triclinic LiCa2CuNi6O16 (P1, #1) | r2SCAN+U (remark: the magnetic order is undecided) | net moment: 0.0 μB/atom
tetragonal Co4IrGa8 (P4/mmm, #123) | r2SCAN | net moment: 0.0 μB/atom
Y2TiAl (P4/nmm) | r2SCAN (remark: the magnetic order is undecided) | net moment: 0.5 μB/atom
hexagonal Y2Mn3Ni (P63/mmc, #194) | r2SCAN | net moment: 0.5 μB/atom
monoclinic GaTiAsO6 (Pc, #7) | r2SCAN+rVV10 | net moment: 0.0 μB/atom
Y2Fe3CoGe4 (P-4m2) | r2SCAN | net moment: 1.0 μB/atom
V7Mn8Si (R3m) | r2SCAN | net moment: 0.0 μB/atom
rhombohedral Rb2HgP (R-3m, #166) | r2SCAN+rVV10 | net moment: 0.0 μB/atom
orthorhombic Co3Ge (Cmcm, #63) | r2SCAN | net moment: 1.1 μB/atom
orthorhombic BaIn2Ge2As2 (Cmcm, #63) | r2SCAN+rVV10 | net moment: 0.0 μB/atom
rhombohedral BiMnRhSe4 (R3m, #160) | r2SCAN+rVV10 | net moment: 0.0 μB/atom
monoclinic CaY2Ag2O5 (C2/m, #12) | r2SCAN | net moment: 0.0 μB/atom
tetragonal AgCu2SbS4 (I-42m, #121) | r2SCAN+rVV10 | net moment: 0.0 μB/atom
tetragonal La9Co2Bi9 (I4/mmm, #139) | PBEsol | net moment: 0.1 μB/atom
orthorhombic PaNiAg4 (Cmcm, #63) | r2SCAN (remark: the magnetic order is undecided) | net moment: 0.0 μB/atom
cubic SrCu2Ni2F12 (Pn-3, #201) | r2SCAN+U | net moment: 0.0 μB/atom